Calculated properties

SrZn2N2 (P-3m1), (11-20) surface, 7.1 Å film; HSE06@PBE; electron affinity: 2.8 eV
BiCuSeO (P4/nmm), (100) facet, film thickness 7.8 Å; HSE06; electron affinity: 3.5 eV
magnesium monoxide (MgO), (110) facet, film thickness 9.0 Å; LAK; electron affinity: 2.5 eV [experimental value: MgO (Fm-3m): electron affinity 1 eV]
GeSiN2O (Cc), (010) facet, film thickness 8.5 Å; PBE0@PBE; electron affinity: 3.3 eV
AlBN2 (Cm), (010) facet, film thickness 4.1 Å; HSE06@PBE; electron affinity: 3.2 eV
In5P4Sb (R3m), (11-20) facet, film thickness 4.2 Å; PBEsol; electron affinity: 3.7 eV
SnGeO4 (Pmn2_1), (100) facet, film thickness 7.7 Å; PBEsol; electron affinity: 6.2 eV
15R-zinc monosulfide, (11-20) facet, film thickness 7.7 Å; PBE; electron affinity: 3.6 eV [experimental value: ZnS (cubic, F-43m): electron affinity 3.9 eV (298 K)]
MgZnO2, (010)-oriented film, ~11 Å slab cut parallel to the {10-10} planes of the hexagonal parent structure; PW91; electron affinity: 3.5 eV
InAlPSb (P3m1), (11-20) facet, film thickness 6.4 Å; PBEsol; electron affinity: 4.7 eV
hafnium(IV) oxide (HfO2), (001)-oriented film, approximately 10 Å thick, with Se on the outermost O sites; HSE06@PBE; electron affinity: 3.4 eV
PbSn2O3 (P2_1/m), 2D sheet, 2-layer; PBE+D3(BJ); electron affinity: 3.1 eV
skippenite (Bi2Se2Te) (R-3m), sheet, 1 layer; r²SCAN+D3(BJ); electron affinity: 4.7 eV
gallite (copper thiogallate), (110) facet, film thickness 9.5 Å; PBE; electron affinity: 4.2 eV
TiSSe (P-3m1), sheet, 3 layers; PBE+D3(BJ) (remark: doubtful); electron affinity: 5.8 eV
Ruddlesden-Popper barium orthoplumbate (I4/mmm), (001) facet, film thickness 19.9 Å; HSE06@PBE; electron affinity: 2.5 eV
magnesium silicon nitride (MgSiN2), (110)-oriented film, film thickness ~10 Å, plane indexed on the ordered lattice, Ge replacing the outermost Mg atoms; LDA; electron affinity: 3.6 eV
WMoSe4 (C2/m), sheet, 3 layers; PBE+D3(BJ); electron affinity: 3.9 eV
ScSbSeTe2 (R3m), 2D sheet, number of layers: 1; rVV10 (remark: doubtful); electron affinity: 4.3 eV
yttrium monoaluminate (YAlO3) (R-3c), (11-20) facet, film thickness 10.5 Å; PBE; electron affinity: 2.4 eV
antifluorite dipotassium monoxide, (110) facet, film thickness 4.5 Å; HSE06; electron affinity: 1.2 eV
Rb2PdC2 (P-3m1), (11-20) facet, film thickness 10.7 Å; HSE06@PBE; electron affinity: 1.2 eV
hafnium titanate (HfTiO4) (C2/m), (100) facet, film thickness 5.0 Å; RPBE; electron affinity: 2.8 eV
Ga2NAs (Pmn2_1), (100) facet, film thickness 7.1 Å; PBEsol+D3(BJ); electron affinity: 4.0 eV
CdZnTe2 (R3m), (11-20) facet, film thickness 6.6 Å; PBEsol; electron affinity: 3.7 eV
hafnium zirconate (HfZrO4) (Pc), (010) facet, film thickness 10.5 Å; PBE0@PBE; electron affinity: 2.3 eV
Rh2O3 (R-3c), (0001) surface, 14.0 Å film; r²SCAN+D3(BJ); electron affinity: 4.4 eV
Ga2AlP3 (I-4m2), (100) facet, film thickness 3.9 Å; PBEsol; electron affinity: 3.8 eV
AgInTe2 (I-42d), (110) surface, 4.5 Å film; PBEsol; electron affinity: 3.9 eV
CdZn4Se5 (I-4m2), (100) facet, film thickness 6.2 Å; LDA; electron affinity: 4.1 eV
magnesium germanium diarsenide (MgGeAs2) (Pna2_1), (010) facet, film thickness 12.6 Å; HSE06@PBE; electron affinity: 3.9 eV
LiAsSe2 (C2/m), (110) facet, film thickness 16.2 Å; HSE06@PBE (remark: doubtful: the cells may differ in a second way, such as a distortion that only some of them made, so their differences needn't come from the stated change); electron affinity: 4.6 eV